DFT results

formula & symmetry & theory & result \\
\hline
zinc blende aluminium phosphide & F$\bar{4}$3m, cubic & DFT (r2SCAN) & V/N 20.5 A^3/atom \\
europium(III) tungstate & C2/c, monoclinic & RPBE & magnetization M 0.71 Bohr magnetons per atom \\